First-principles data

HISS run on Rb₃BAs₂ (C2/c), (110) surface, film thickness 6.5 Å (remark: doubtful: it includes the strain energy of another functional's geometry) finished: surface energy = 0.21 J/m2
r2SCAN-L run on BaPtGa3 (I4mm) (remark: doubtful: it includes the strain energy of another functional's geometry) finished: formation energy = -0.68 eV/atom
HSE06 run on Pb₃MgS₂Se₂ (R3m), (112̄0) surface, film thickness 10.3 Å finished: calculated smallest direct gap = 1.213 eV
PBEsol+D4 run on Li2UN2 (P-3m1), (11-20) surface, 5.2 Å film finished: density of states within about 0.2 eV of the Fermi level = 0.882 states/eV per atom, spin polarisation near the Fermi level = 77.99 %, largest spin moment on one atom = 0.746 μB
r2SCAN run on Ni₂Co₄WMo (Cmmm) finished: density of states within about 0.4 eV of the Fermi level = 1.089 states/eV per atom, shear modulus (Hill average) = 129.9 GPa, Young's modulus (Hill average) = 338.3 GPa, energy of mixing from WCo2Ni and MoCo2Ni in the I4/mmm structure = -0.042 meV/atom, Poisson's ratio (Hill average) = 0.302, longitudinal speed of sound in a polycrystal = 6.299 km/s
LDA run on monoclinic WO3 (P21/c), Ge substituting for W (site 2 of 2), 1 in 8 finished: net spin moment of the cell = 2.001 μB, largest spin moment on one atom = 0.510 μB
HSE06 run on AlCsH₂ (Cmcm), (100) surface, film thickness 11.9 Å finished: electron affinity = 1.61 eV
vdW-DF2 run on V2SeS3H2 (Pm) finished: formation energy = -0.55 eV/atom
r2SCAN run on Y₃SbO₇ (Cmcm), hafnium dopant on an yttrium site (HfY) (8-fold site), substitution level 1/12 finished: largest spin moment on one atom = 0.194 μB
HSE06 run on kotulskite (PdTe) (P63/mmc), (10-10) surface, 10.8 Å film finished: work function = 4.92 eV
r2SCAN run on Al₆ZnAg₃ (P3̄m1) finished: calculated band gap = 0.00 eV
PBEsol run on NbRb₂F₆ (P3̄m1) finished: density of states within about 0.4 eV of the Fermi level = 0.909 states/eV per atom